BEEF-vdW on rev-vdW-DF2 geometries run on bare Co(0001) substrate, ordered monolayer of the phosphonic acid C12H24F3O3P (R-PO(OH)2 → RPO3H* + ½ H2, R = 12,12,12-trifluorododecyl), Γ = 3.17 molecules nm⁻², 1/cell (remark: not checked against measurements; uncertain by about 0.2 μB) finished: change in the ferromagnetic slab's spin moment on coating = 0.2 μB per molecule
r2SCAN+rVV10 on rev-vdW-DF2 geometries run on bare Ni(111) substrate, ordered monolayer of the thiol C11H22S (R-SH → RS* + ½ H2, R = undec-10-enyl), Γ = 5.5 molecules nm⁻², 2/cell (remark: not checked against measurements; uncertain by about 0.2 μB) finished: change in the ferromagnetic slab's spin moment on coating = -0.3 μB per molecule